DFT results

When hexagonal Mg₃Ga₂Al₃ in No. 194 is calculated with r2SCAN meta-GGA, the L* (CIELAB colour) is 91, the a* value is -1, the yellowness (b*) is -1 and the chroma C* is 1.